Simulation summary

trigonal Mg3SeTe2 (P-3m1, no. 164) | HSE | calculated minimum direct energy gap 2.217 eV
Zr3O (P6322), -1% biaxial strain in the (0001) plane | SevenNet-l3i5 (machine-learned potential) | strain energy Es 1.905 meV per atom | direction-averaged in-plane stress σip (positive for tension) -1.689 GPa